Computed values

Compound	Space group	System	Method	Magnetization M [Bohr magnetons per atom]
HgMn4STe4	R3m	on the lattice of Mg4HgSTe4	BLYP	1.98